{"formula": "cubic CaIn₃", "sg": "Fm3̄m", "xc": "HSE06", "theoretical electronic band gap [eV]": 0.00}
{"formula": "Cu7Al", "sg": "P-6m2", "xc": "r2SCAN", "average volume per atom [Å^3/atom]": 11.8}
{"formula": "CsCl-type CoSi", "sg": "Pm3̄m", "xc": "r2SCAN+SOC", "net magnetization [μ_B/atom]": 0.45}
{"formula": "trigonal HfTa₂V₃C₃", "sg": "P3m1", "xc": "optPBE-vdW", "mean density of states in a window of roughly ±0.2 eV centred on EF [states/eV per atom]": 0.607}
{"formula": "rhombohedral GaAuBi₂", "sg": "R3m", "case": "under 1.5 GPa", "xc": "r2SCAN+D4", "mean density of states in a window of roughly ±0.2 eV centred on EF [states/eV per atom]": 0.482, "mean Fermi velocity ⟨vF⟩ [10⁵ m/s]": 6.442}
{"formula": "MgAg2Cu", "sg": "I4/mmm", "xc": "EAM (force field)", "C44 [GPa]": 39.21, "isotropic Poisson ratio (VRH)": 0.411, "longitudinal sound velocity vl (polycrystalline) [km s⁻¹]": 4.099, "transverse acoustic velocity vT in polycrystalline form [km s⁻¹]": 1.592, "θD^el [K]": 208.8}
{"formula": "PdO2", "sg": "P63mc", "case": "+1% biaxial strain in the (0001) plane", "xc": "rev-vdW-DF2", "remark": "without LO-TO splitting", "ω_max(Γ) [cm^-1]": 575}
{"formula": "Ga2Al3As5", "sg": "Cm", "case": "-2.4% uniaxial strain along [100]", "xc": "PBEsol", "theoretical electronic band gap [eV]": 1.12}
{"formula": "trigonal ZrMoCN", "sg": "P31m", "xc": "r2SCAN+SOC", "remark": "doubtful: it includes the strain energy of another functional's geometry", "E_f [eV atom⁻¹]": -0.65}
{"formula": "hexagonal ordered K₂NaP₀.₅Sb₀.₅", "sg": "P6̄m2", "xc": "WC", "E_f [eV atom⁻¹]": -0.36}
{"formula": "Sn2Pt2S6TeSe", "sg": "Cm", "xc": "vdW-DF2", "E_f [eV atom⁻¹]": -0.50}
{"formula": "tetragonal LaTi₂CoPd", "sg": "I4mm", "xc": "MS-B86bl", "average volume per atom [Å^3/atom]": 19.1}
{"formula": "rhombohedral Ca₃Al₂Te₆", "sg": "R3", "case": "-1% equibiaxial strain in (0001)", "xc": "HSE06", "theoretical smallest valence-to-conduction band gap at the same k-point [eV]": 1.655}
{"formula": "monoclinic ordered Cd₀.₅Hg₀.₅Sb₂S₄", "sg": "C2/m", "xc": "r2SCAN+rVV10", "mh* (harmonic average over directions) [m0]": 0.621, "alloy formation enthalpy from the C2/m parent compounds HgSb₂S₄ and CdSb₂S₄ [meV/atom]": 12.10}
{"formula": "Pb2TeI2", "sg": "R-3m", "xc": "LDA", "theoretical smallest valence-to-conduction band gap at the same k-point [eV]": 1.236}
{"formula": "TaRhFe", "sg": "P63/mmc", "xc": "WC", "mean density of states in a window of roughly ±0.2 eV centred on EF [states/eV per atom]": 0.672}